Calculated properties

Within r2SCAN ΔSCF, an O atom (neighbours Zn at 1.99 Å (which has 4 O), In at 2.20 Å (5 O), In at 2.21 Å (6 O), In at 2.28 Å (6 O)) in amorphous In-Ga-Zn oxide (In:Ga:Zn = 4:2:3) (defect-free, quenched sample 4) (remark: not checked against measurements; a learned potential made the glass) is found to have a core-electron binding energy shift ΔCEBE of O 1s from the O mean in the defect-free film of -0.44 eV.